formula  symmetry  method  remark  ΔH$_{mix}$ relative to SiO$_{2}$ (P1) and GeO$_{2}$ (P1) [meV atom⁻¹]
triclinic SiGe$_{3}$O$_{8}$  P1, no. 1  PBEsol+D3  doubtful: it includes the strain energy of another functional's geometry  19.21
SiGeO4  P1  HSE06+D3(BJ)  doubtful: it includes the strain energy of another functional's geometry  5.568